First-principles data

crystal	system	method	remark	result
amorphous RuO₂ film on Ru(0001) bearing 3.8 OH/nm² (model of the native oxide on Ru)	reaction OH* + Hacac → acac* + H2O (Hacac = acetylacetone (enol)), in-plane cell area 1.57 nm²	r2SCAN+rVV10	one patch of a glass that a learned potential made	final-state (FS) bond length of the new Ru–O bond 2.14 Å
hydroxylated α-Al2O3(0001), with 15.3 bridging OH per nm²	reaction O-H* + Ru(EtCp)2 → O-Ru(EtCp)* + EtCpH (first ligand exchange), 1.37 nm² cell	r2SCAN+rVV10	-	formed Ru-O bond length in the final state (FS) 2.04 Å
model SiOCH: methylated a-SiO₂, 2.8 Si-CH₃ nm⁻², 1.4 OH nm⁻²	reaction Ru(dmbd)(CO)3 → Ru(dmbd)(CO)2* + CO (Ru(dmbd)(CO)3 = tricarbonyl(2,3-dimethylbutadiene)ruthenium), in-plane cell area 1.45 nm²	r2SCAN+rVV10	one patch of a glass that a learned potential made; the slab may have a lower form	final-state (FS) bond length of the new Ru–O bond 2.35 Å
amorphous Ta₂O₅ with 4.7 OH/nm²	reaction O-H* + Ru(EtCp)(dmpd) → O-Ru(EtCp)* + Hdmpd (Ru(EtCp)(dmpd) = (2,4-dimethylpentadienyl)(ethylcyclopentadienyl)ruthenium), in-plane cell area 1.27 nm²	r2SCAN+rVV10	one patch of a glass that a learned potential made; the slab has a lower form	final-state (FS) bond length of the new Ru–O bond 2.08 Å
amorphous HfO₂ with 6.7 OH/nm²	reaction Ru(PhEt)(Et-chd) → Ru(PhEt)* + Et-chd (Ru(PhEt)(Et-chd) = (1-ethyl-1,4-cyclohexadiene)(ethylbenzene)ruthenium), in-plane cell area 1.19 nm²	r2SCAN+rVV10	one patch of a glass that a learned potential made	final-state (FS) bond length of the new Ru–O bond 2.29 Å
Cu₂O(100) slab with 5.6 bridge-bonded OH per nm² (native Cu oxide model)	reaction RuCpEt(CO)2 → Ru(C5H5)Et(CO)* + CO (RuCpEt(CO)2 = dicarbonyl(cyclopentadienyl)(ethyl)ruthenium), in-plane cell area 1.43 nm²	r2SCAN+rVV10	-	final-state (FS) bond length of the new Ru–O bond 2.22 Å
hydroxylated m-ZrO₂(-111), bridging OH coverage 4.5 nm⁻²	reaction Ru(EtCp)(NC4H4) → Ru(NC4H4)* + EtCp* (Ru(EtCp)(NC4H4) = (ethylcyclopentadienyl)(pyrrolyl)ruthenium), in-plane cell area 1.33 nm²	r2SCAN+rVV10	-	final-state (FS) bond length of the new Ru–O bond 2.00 Å; final-state (FS) bond length of the new C–Zr bond 2.53 Å
amorphous TiO₂ with 4.1 OH/nm²	reaction RuCpEt(CO)2 → Ru(C5H5)Et(CO)* + CO (RuCpEt(CO)2 = dicarbonyl(cyclopentadienyl)(ethyl)ruthenium), in-plane cell area 1.46 nm²	r2SCAN+rVV10	one patch of a glass that a learned potential made	final-state (FS) bond length of the new Ru–O bond 2.18 Å